Calculated properties

Formula, Symmetry, Case, Functional, Remark, Result, measured
Cr2O3, R-3c, "(01-12) surface, ending in O over Cr", r²SCAN+U, -, local moment on the chromium atoms nearest the surface 2.35 Bohr magnetons, -
hexagonal CdTe, -, "(10-10) surface, terminated by CdTe over CdTe, from the bulk band edges", r²SCAN+rVV10, -, valence band maximum below the vacuum level 5.54 eV, CdTe (F-43m): ionisation energy = 5.9 eV (sum of gap and electron affinity)
Y6FeSb2, P-62m, "(11-20) surface, ending in 2 Y over FeSb2", r²SCAN+rVV10, -, vacuum work function 3.08 eV, -
Cd₄Te₃S, Pmn2₁, "point defect Vac(Cd), 4b position, fractional coordinates 0.23, 0.68, 0.0", r²SCAN+rVV10 with HSE06 band edges, further charges may be stable, number of unpaired electrons per defect of charge +2 0.00; number of unpaired electrons per defect of charge -1 1; number of unpaired electrons per defect of charge -2 0.00, -
α-FeP4, P21/c, "(001) surface, ending in 2 P over Fe, from the bulk band edges", HSE06 hybrid DFT, -, CBM depth below vacuum 3.66 eV, -
SrMo3O6(PO4)2, P21/m, "(10-1) surface, ending in O over MoO3, from the bulk band edges", r²SCAN+U, -, valence band maximum below the vacuum level 5.90 eV, -
Zr₂PbC MAX phase, -, "(10-10) surface, terminated by Pb (out of Zr₂Pb) over 2 Zr (out of Zr₂Pb) and 2 C", r2SCAN meta-GGA, -, mean in-plane tensile surface stress 1.7 N/m, -
BiInTe, Pnma, "(100) surface, terminated by InTe over Bi", r²SCAN+rVV10, -, specific surface energy 0.54 J/m^2, -
YCdInS₄, Imma, "In and Y on each other's sites, charge: 0", r2SCAN meta-GGA, -, ΔE for site exchange of a nearby atom pair -0.19 eV, -
Hf₂Ge₀.₂₅Ni₀.₇₅, I4/mcm, random alloy, r2SCAN meta-GGA, -, atomic volume 18.2 Å³ per atom, -
rhombohedral SbI₃, -, point defect Se(I), r²SCAN+rVV10 with HSE06 band edges, further charges may be stable, number of unpaired electrons per defect of charge +2 1; number of unpaired electrons per defect of charge -1 0.00, -
wurtz-stannite Ag₂CdGeS₄, -, point defect Li(Cd), HSE06 hybrid DFT, -, (0/−) level relative to the valence band maximum 0.11 eV; (0/−) level's depth below the conduction band minimum 1.65 eV, -
2H-MoS₂, P6₃/mmc, Vac(S)-F(S) complex, HSE06 hybrid DFT, F_S–v_S(+1) has its parts in two layers; shallow levels aren't counted, highest stable charge state q_max 1 e, -
D03 Ta₃W, -, dilute Bi solute, r2SCAN meta-GGA, it replaces W, solution enthalpy at the solid solubility limit 0.99 eV; volume difference relative to the pure host 8.3 Å³ per solute atom, -
wurtzite GaN, -, In(Ga)-Ca(Ga) complex, r2SCAN meta-GGA, -, (+/0) level relative to the valence band maximum -0.15 eV; (0/−) level relative to the valence band maximum 0.18 eV, -
AgCd2AlSe4, I-42m, "(001) surface, ending in half a plane of Cd over 2 Se", r²SCAN+rVV10, -, displacement of surface cadmium atoms away from the middle of the slab -1.42 Å, -